First-principles data

We ran Boltzmann equation in r²SCAN on CdGa4ON4 (Cmc21) (temperature: 300) and found that its Tr(κ_L)/3 (r2SCAN, T = 300 K) is 29.5 W m⁻¹ K⁻¹, its r2SCAN BTE phonon thermal conductivity κ_ph in the direction of poorest heat conduction at 300 K is 13.22 W m⁻¹ K⁻¹, its κ_L anisotropy (max/min) at 300 K from the r²SCAN phonon BTE is 3.12, its r2SCAN BTE mode-averaged phonon linewidth normalized by frequency at 300 K is 0.47 % and its r2SCAN BTE coherent share of κ_lat at 300 K is 0.72 %.